First-principles data

Compound & Symmetry & System & Theory & Remark & Substitution energy [eV] \\
\hline
HfW$_{3}$C$_{4}$ & P-1, no. 2 & substitutional zirconium on the tungsten site (site 2 of 2), 1 in 12 & SCAN+rVV10 & doubtful: it includes the strain energy of another functional's geometry & -3.28 \\